Simulation summary

With optB88-vdW//rev-vdW-DF2, we obtain for the reaction Rh(MeCp)(chd)* → Rh(MeCp)* + chd* on Rh(111) precovered with 5.7 NH per nm² (1.57 nm² cell, chd: 1,3-cyclohexadiene) (remark: the same calculation in rev-vdW-DF2 missed its lab check on clean surfaces' barriers; DFT didn't follow the whole path; it binds differently on the clean surface; the clean surface's value is doubtful) an ETS(covered) − ETS(clean), both relative to the gas phase of 0.77 eV. With HSE06 on r²SCAN geometries, we obtain for an O atom (bonded to 3 Ga; 3.74 Å from the defect) at interstitial H (charge -1; as a hydroxyl; nearest metals Zn at 2.5 Å, Ga at 2.5 Å, Ga at 2.5 Å, Ga at 2.6 Å and Ga at 2.8 Å) in amorphous GaZnO_x (Ga/Zn = 5/1) (remark: such values missed their lab check; a learned potential made the glass; metals trap two of the electrons; includes a lasting rearrangement of the glass) a ¹⁷O quadrupolar coupling constant C_Q of 5.73 MHz. With HSE06, we obtain for the (Sc_Si + Ti_Si) complex in 4H-SiC in P6₃mc, #186 (4H polytype, charge 0, spin 1/2, on the quasi-cubic site of Si and the quasi-cubic site of Si, about C1 symmetry, nucleus: Si with 4 C at 1.86 to 1.88 Å, 1.86 Å from the atom with the most spin, mean of 2 alike) (remark: the isotropic part lacks core polarization) a Si-29 contact hyperfine constant of 28.6 MHz and an A_dip(²⁹Si) (A∥ = A_iso + 2A_dip) of 0.53 MHz. Calculations on an O vacancy with added NH near the interface of nitrided SiO2 on the polar faces of 4H-SiC (0.9 Å into nitrided a-SiO₂ from interface 1 (Si-face 4H-SiC(0001)/SiO₂)) with TASK (remark: one site in one model; a metastable level in HSE06; the passivant doesn't stay bonded at the defect; the same calculation in HSE06 missed its lab check) yield a Fermi level above the 4H-SiC VBM at which charge states -1 and -2 have equal formation energy of 1.99 eV. With r²SCAN, we obtain for the (Y_Hf + V_O) complex in monoclinic HfO₂ in P2₁/c, #14 (charge -1, on the O site with 3 Hf at 2.04 to 2.14 Å, atom: Hf with 6 O at 2.05 to 2.36 Å, 2.0 Å from the defect) (remark: the vacancy's electrons may be shared out unevenly) a QTAIM atomic charge of Hf in the ground state of 2.01 e and a Bader charge difference Δq of Hf (defective minus pristine crystal) of -0.64 e. Calculations on substitutional Ar on the Ta site at the 1/2⟨111⟩ screw dislocation in Ta in Im3̄m, #229 (Burgers vector b = 1/2⟨111⟩, ξ = ⟨111⟩, linear defect density of 1 per 8.5 Å) with RPBE on PBEsol geometries (remark: the same calculation in r2SCAN missed its lab check) yield an Eb to the dislocation, positive if attractive of 0.58 eV. With r²SCAN, we obtain for dissolved V in MoC in P-6m2 (rich limits set by the pure elements or spontaneous vacancies, ignoring other compounds) (remark: this method missed its lab check) a Mo-rich equilibrium activation enthalpy of diffusion via V_Mo, with its most stable site as the zero of energy of 8.72 eV and an equilibrium activation energy for diffusion by the Mo vacancy mechanism, relative to its most stable site (C-rich limit) of 8.29 eV. With ωB97M-V/SMD//B3LYP-D4, we obtain for intermediate 2 of Zr-O bond cleavage of Zr(OH)₂F-OZr(OH)₃, a cluster model of ZrO₂, by H₂O₂ in water with the O-O bond of H₂O₂ kept intact (3 further explicit waters, etchant at 1 mol/L, a path on which the metal first binds the new group; at this point: with the bond whole and a new group other than water on the metal) a WBI of the Zr–O bond to the leaving group of 0.91. With HSE06, we obtain for the (Be_Al + Sc_Al) complex in AlN (charge 0, spin 1/2, about C1 symmetry, nucleus: Sc with 4 N at 2.04 to 2.08 Å, part of the defect, 3.78 Å from the atom with the most spin) a site spin magnetisation (Voronoi-cell integration) of -0.001 electrons and a d-orbital spin population in the atom's PAW sphere of -0.001 electrons. With rev-vdW-DF2, we obtain for B/TiSi(210) (Si–Ti-terminated surface) (axes b < c < a, 1.0 B atoms/nm², most stable site) a Δr_max (host atoms) of 0.26 Å and a host-lattice distortion energy E_dist of 0.33 eV. With r²SCAN+rVV10, we obtain for the etch step (*O)SiCl3 + HCl(g) + H2O(g) → *OH + H2O(g) + SiCl4(g) (HCl breaking the last Si-O back bond, with H2O as the proton's relay; once the site has reacted with 2 HCl) on α-cristobalite SiO₂(101) surface with a coverage of 4.9 Cl/nm² (computational cell spanning 1.63 nm² in the surface plane) a highest occupied orbital energy of the initial slab on the absolute vacuum scale of -8.27 eV, a pre-reaction lowest unoccupied energy level of the slab with respect to vacuum of -1.70 eV, a highest occupied energy level of the slab relative to vacuum after the reaction step and removal of any gaseous product of -8.52 eV and a vacuum-referenced energy of the slab's lowest unoccupied state after reaction and desorption of any volatile product of -1.75 eV. With PBE0-D3(BJ)/SMD//B3LYP-D4, we obtain for the wet-etch step in which HCl in water breaks the Y-O bond of the Y₂O₃ cluster model YF₂(H₂O)-OY(OH)₂(H₂O) (pathway with the new ligand coordinating to the metal first, 3 additional explicit waters, preformed etchant complex at 1 mol/L) (remark: this method missed its lab check; includes the metal's uptake of water; the metal may hold too few waters; forms with a further bridge, which can be much lower, were left out) a Gibbs energy with respect to the infinitely separated reactants of the intermediate with the bond intact and a new group other than water coordinated to the metal at 25 °C of -123.1 kJ/mol and a relative free energy of the product complex (PC) at 25 °C, with the sum of the isolated reactants set to zero of -93.2 kJ/mol. With PBEsol ΔSCF on r²SCAN+rVV10 geometries, we obtain for an F atom (bonded to C; one of 2 alike) of intact adsorbed CHF3 on bare β-Si3N4(0001) (coverage 0.67 per nm²) (remark: not checked against measurements; the surface is metastable, as it has a lower form; at best metastable, as a reacted form is lower; less sure, as electrons probably drifted into a level that the hole pulls down) a F 1s binding energy shift relative to F bonded to C in gas-phase CHF₃ of 0.43 eV. Calculations on the clean ZrN(100) surface after uptake of 14.3 H atoms/nm² (simulation cell with a 0.84 nm² cross-section parallel to the surface) with r²SCAN+rVV10 (remark: a rebuilt layer, which a real surface needn't reach; from a provisional projection) yield an arithmetic mean of the H-Zr ICOHP over added H atoms bonded to 2 Zr of -2.09 eV and an ICOBI-derived mean bond order of H–Zr bonds formed by added H having 2 Zr in the first coordination shell of 0.39. Calculations on gaseous TaMeCl2 (name: dichloro(methyl)tantalum) with G0W0@ωB97X-D3(BJ)//ωB97X-D3(BJ) (remark: not checked against measurements; a ground state's spin is unsure) yield a binding energy of the occupied level numbered 1 from the HOMO, degenerate sets counted once of 7.4 eV, a binding energy of the occupied level numbered 2 from the HOMO, degenerate sets counted once of 8.3 eV, a binding energy of the occupied level numbered 3 from the HOMO, degenerate sets counted once of 10.6 eV, a binding energy of the occupied level numbered 4 from the HOMO, degenerate sets counted once of 10.8 eV, a binding energy of the occupied level numbered 5 from the HOMO, degenerate sets counted once of 12.2 eV and a binding energy of the occupied level numbered 6 from the HOMO, degenerate sets counted once of 12.5 eV. With binary-encounter-Bethe (BEB) theory on G0W0 levels//ωB97X-D3(BJ), we obtain for gaseous IrF3(NH2) (name: amidotrifluoroiridium) (remark: not checked against measurements) a total electron ionization (EI) cross-section maximum of 11.6 Å² and an electron energy at the ionization cross section maximum of 98 eV. Calculations on the point defect Ni_Zn in ZnO (charge 0, spin 1, about Cs symmetry, nucleus: O with 4 Zn at 1.97 to 1.98 Å, 4.97 Å from the atom with the most spin, mean of 2 alike) with DD-PBE0 on HSE06 geometries yield an a_iso(¹⁷O) of -0.60 MHz, an anisotropic part b of the ¹⁷O hyperfine interaction (A∥ = a_iso + 2b) of -0.21 MHz, an e²qQ/h for ¹⁷O of -0.12 MHz and a site spin magnetisation (Voronoi-cell integration) of 0.002 electrons. Calculations on the H₃PO₄-mediated aqueous hydrolysis of the Si-O linkage of the cluster SiF₃-OPO(OH)₂ (phosphosilicate glass model) (3 additional explicit water molecules, 1 M etchant, associative mechanism) with ωB97M-V/SMD//B3LYP-D4 (remark: this method missed its lab check) yield a Gibbs energy of activation at 25 °C taken as the largest increase from the reactants or any preceding minimum on or off the reaction path of 43.7 kJ/mol and a log10 of the per-bond transition state theory rate in s⁻¹ at 25 °C in 1 M etchant of 5.1. With r²SCAN+rVV10, we obtain for an N atom (bonded to 2 C and Zr, and to W of the surface; one of 3 alike) of intact adsorbed Zr(NMe2)4 on adsorbate-free W(110) (surface coverage 0.88 nm⁻²) (remark: at best metastable, as a reacted form is lower) a N–C bond length of 1.47 Å, a N–Zr bond length of 2.18 Å, an interatomic distance of the N-W bond (adsorbate to substrate) of 2.30 Å and a height relative to the topmost heavy atom of the surface before adsorption of 2.4 Å. With TASK on r²SCAN geometries, we obtain for F-43m AlAs containing 6.8×10²⁰ cm⁻³ of Be_Al defects (3.12% of Al sites) (neutral dopants in a periodic supercell, undoped r2SCAN lattice parameters, without SOC) (remark: the same calculation in HSE06 missed its lab check) a hole conductivity effective mass of 0.555 mₑ and an intraband plasma frequency of 1.30 eV. Calculations on the reaction Mo(CH2CHCH2)Cp(CO)2* → MoCp(CO)2* + CH2CHCH2* on Mo(111) with rev-vdW-DF2 (remark: the barrier may be far too high, as the path may not begin at the reactant's lowest pose) yield a zero-point energy correction to the forward activation energy of -0.05 eV. Calculations on a short-circuited W(110)/ZrO₂(001)/W(110) capacitor with a polar Pca2_1 film (8 cation planes thick, bcc W strained to fit the film, abrupt single-domain model, polarization counted from cubic fluorite, with 1/2 O removed for each outermost cation at its top interface, at the bottom electrode) with PBEsol with a finer k-mesh on r²SCAN+rVV10 geometries (remark: the same calculation in r2SCAN+rVV10 missed its lab check; includes any change in the interface's bonding) yield a change in electron Schottky barrier height on polarization reversal (P away from minus toward the electrode) of -0.36 eV. Calculations on a C atom (bonded to O and 2 C, and to N of the surface) of intact adsorbed acetone on amorphous Si2N2O with 1.7 NH2, 3.4 OH and 3.4 NH per nm² (coverage 0.85 per nm²) with r²SCAN+rVV10 (remark: one small patch, and a learned potential made the glass; the surface is metastable, as it has a lower form) yield a C–O bond length of 1.43 Å, a C–C bond length of 1.51 Å, an interatomic distance of the C-N bond (adsorbate to substrate) of 1.48 Å and a height relative to the topmost heavy atom of the surface before adsorption of 0.4 Å. Calculations on the band of the umbrella of CH3 bonded to C (2 modes per cell) at the reacting site before the step O-AlMe(OiPr)* + H2O → O-Al(OH)(OiPr)* + CH4 (earlier: AlMe2(OiPr) monomer binds at O-H and loses Me as CH4) on a-InGaZnO₄ with 6.9 surface OH sites per nm² (cell covering 1.2 square nanometres) with rev-vdW-DF2 (remark: not checked against measurements; one small patch, and a learned potential made the glass) yield an infrared band strength per cell for out-of-plane polarisation of 4.7 km/mol.